Simulation summary

compound, space group, functional, computed minimum direct band gap [eV], bandgap calculated with spin–orbit coupling (SOC) [eV]
LiLa2NbO6, P2_1/c, HSE06, 5.15, 5.09